First-principles data

[HSE06] SrB₂S₄ (space group Cccm) (remark: doubtful): harmonic mean of the directional hole effective masses = 0.674 m_0
[LDA] BaZrO₃ (space group P2₁/m) (remark: doubtful): harmonic mean of the directional hole effective masses = 3.008 m_0
[r2SCAN+rVV10] TiCl2 (space group Fmm2), +0.5% biaxial strain in the (010) plane (remark: doubtful): harmonic mean of the directional hole effective masses = 1.344 m_0
[r2SCAN] tetragonal perovskite SrSnO₃, (001)-plane biaxial strain: +1.5% (remark: doubtful): harmonic mean of the directional hole effective masses = 1.730 m_0